Simulation summary

Compound, Space group, Theory, Result, experiment
hexagonal diamond silicon, P6₃/mmc, DFT-PBEsol, G_VRH 60.06 GPa; Young's modulus E in the Hill approximation 148.5 GPa; elastic stiffness c11 184.2 GPa; elastic stiffness c12 54.60 GPa; elastic stiffness c13 38.94 GPa, "Si (Fd-3m): shear modulus 66.7 GPa (298 K, Voigt-Reuss-Hill average), Young's modulus 160 GPa (298 K)"
KMgSb, P4/nmm, GW (G0W0@PBE), calculated lowest direct bandgap 1.985 eV, -